## B26P3 (space group P-1)
HSE06 results
theoretical E_g (direct): 2.25 eV

## bismuth oxide (space group Pnma)
HSE06 results
theoretical E_g (direct): 2.95 eV
lab value: Bi2O3 (β, tetragonal, P-421c): band gap 2.58 eV

## ScAl2N3 (space group Cmc21)
r²SCAN results
theoretical E_g (direct): 3.34 eV

## InAlTe3 (space group Cc)
HSE06 results
theoretical E_g (direct): 1.60 eV

## Sr4ZnO5 (space group Pmn21)
r²SCAN results
theoretical E_g (direct): 1.71 eV

## CuMgHgAlSe4 (space group I-4)
r2SCAN+rVV10 results
theoretical E_g (direct): 0.80 eV

## BaSrCa2Si2 (space group P21/m)
r²SCAN results
theoretical E_g (direct): 0.51 eV

## Cu2SnPS4F (space group P21/c)
r2SCAN+rVV10 results
theoretical E_g (direct): 1.39 eV

## LiSrCuGeSe4 (space group I-4)
r2SCAN+rVV10 results
theoretical E_g (direct): 0.92 eV

## Ba5TeS4 (space group R-3m)
r2SCANh results
theoretical E_g (direct): 2.66 eV
theoretical density: 4.47 g/cc
energy above the convex hull of competing phases: 20 meV/atom

## ScMoO3 (space group P-1)
HSE06 results
theoretical E_g (direct): 2.79 eV
theoretical density: 5.42 g/cc

## Zn7Be5Si6O24 (space group P1)
HSE06 results
theoretical E_g (direct): 5.64 eV
energy above the convex hull of competing phases: 36 meV/atom